compound & symmetry & method & average volume per atom [Å³ per atom] \\
\hline
AlTiNbO6 & P42nm & DFT (r2SCAN) & 10.3 \\
InGaS2 & Pnma & r2SCAN+rVV10 & 23.4 \\
KNa3CaFe3(PO4)4 & #6 & DFT (r2SCAN) & 11.7 \\
Bi2Hg4TaO3F7 & Pc & r2SCAN+rVV10 & 15.6 \\
In4Te5 & #164 & r2SCAN+rVV10 & 30.7 \\
12H-Al5SiO2N5 & #186 & DFT (r2SCAN) & 9.7 \\
CaGeSi4 & P-3m1 & DFT (PBEsol) & 20.9 \\
Be13B6 & #12 & DFT (r2SCAN) & 7.7 \\